First-principles data

SrCaZn$_4$P$_4$(010) surface in C2/m, monoclinic, 4.0 Å thick film by PW91 (remark: doubtful: it includes the strain energy of another functional's geometry) → surface energy per unit area 0.76 J/m2
InBNP(11$\bar{2}$0) surface in P3m1, trigonal, 6.8 Å thick film by r2SCAN → surface energy per unit area 0.76 J/m2
InGaPAs(010) surface in Cm, monoclinic, 4.1 Å thick film by PBE → surface energy per unit area 0.37 J/m2
PdSe(11$\bar{2}$0) surface in P6$_3$/mmc, hexagonal, 3.8 Å thick film by PBEsol → surface energy per unit area 0.55 J/m2
wurtzite CdS(11$\bar{2}$0) surface, 6.2 Å thick film by r2SCAN → surface energy per unit area 0.45 J/m2
Pt$_2$GeSi(010) surface in Pmc2$_1$, orthorhombic, 6.0 Å thick film by r2SCAN (remark: doubtful: it includes the strain energy of another functional's geometry) → surface energy per unit area 1.80 J/m2
TiCuAl$_2$(100) surface in Imm2, orthorhombic, 4.1 Å thick film by EAM (force field) → surface energy per unit area 1.42 J/m2
GeO$_2$(001) surface in C2/m, monoclinic, 6.4 Å thick film by r2SCAN+D3(BJ) (remark: doubtful: it includes the strain energy of another functional's geometry) → surface energy per unit area 0.69 J/m2
CaF2-type NiSi$_2$(111) surface, 15.6 Å thick film by PBEsol → surface energy per unit area 1.22 J/m2
Cd2AsBr in P3m1, (11-20) surface, 4.2 Å film by PBE (remark: doubtful: it includes the strain energy of another functional's geometry) → surface energy per unit area 0.18 J/m2
MgZn4S5 in I-4, (100) surface, 17.1 Å film by PBE (remark: doubtful: it includes the strain energy of another functional's geometry) → surface energy per unit area 0.86 J/m2
RuC2 in Pmmn, (100) surface, 6.4 Å film by r2SCAN+rVV10 (remark: doubtful: it includes the strain energy of another functional's geometry) → surface energy per unit area 3.45 J/m2
InGaAlN$_3$(001) surface in P2$_1$, monoclinic, 14.6 Å thick film by LDA → surface energy per unit area 2.21 J/m2
defect stannite ZnIn$_2$Se$_4$(101) surface, 15.7 Å thick film by PBE+D3 (remark: doubtful: it includes the strain energy of another functional's geometry) → surface energy per unit area 0.61 J/m2
zinc blende CuCl(110) surface, 7.5 Å thick film by r2SCAN → surface energy per unit area 0.08 J/m2
NaFeAs(100) surface in P4/nmm, tetragonal, 5.8 Å thick film by PBEsol (remark: doubtful) → surface energy per unit area 1.10 J/m2
costibite CoSbS(100) surface in Pmn2$_1$, orthorhombic, 5.4 Å thick film by r2SCAN (remark: doubtful: it includes the strain energy of another functional's geometry) → surface energy per unit area 1.21 J/m2
AgInSn in Cm, (010) surface, 4.3 Å film by PBE → surface energy per unit area 0.44 J/m2
GaAl$_4$P$_4$As(010) surface in Cm, monoclinic, 3.9 Å thick film by LDA (remark: doubtful: it includes the strain energy of another functional's geometry) → surface energy per unit area 0.83 J/m2
wurtzite AlAs in P63mc, (10-10) surface, 13.9 Å film by SevenNet-0+D3(BJ) (machine-learned potential) → surface energy per unit area 0.77 J/m2
MgCdTe$_2$(11$\bar{2}$0) surface in P3m1, trigonal, 6.9 Å thick film by PBEsol → surface energy per unit area 0.31 J/m2
dhcp Co(0001) surface, 10.1 Å thick film by EAM (force field) → surface energy per unit area 2.31 J/m2; vs observed: Co (Fm-3m): mean surface energy 2.282 J/m² (high temperature, near melting point)
Sc$_2$YN$_3$(10$\bar{1}$0) surface in P$\bar{3}$m1, trigonal, 11.3 Å thick film by PBE (remark: doubtful: it includes the strain energy of another functional's geometry) → surface energy per unit area 2.94 J/m2
C11b NbSi$_2$(001) surface, 16.3 Å thick film by PW91 → surface energy per unit area 1.58 J/m2